DFT results

r2SCAN+rVV10 predicts that lithium chlorite (space group C2/m, no. 12) has a crystallographic density Dx of 2.10 g/cc, a decomposition energy (negative if stable) of 286 meV/atom and a crystal binding energy relative to isolated atoms of 2.97 eV atom⁻¹.
r2SCAN+rVV10 gives TlIClF (space group P2₁/m, no. 11) a static εr of 12.5.